Ti on Hf's site next to Zr on Hf's site in monoclinic HfO2 (space group P21/c) (charge +1, spin 1/2, about C1 symmetry, nucleus: Zr with 7 O at 2.03 to 2.24 Å, part of the defect, 2.24 Å from the atom with the most spin) was studied in DD-PBE0 on HSE06 geometries (remark: hardly checked against measurements for such a metal; the isotropic part lacks core polarization), where its ⁹¹Zr anisotropic hyperfine coupling constant b (A∥ = a + 2b) equals 0.46 MHz.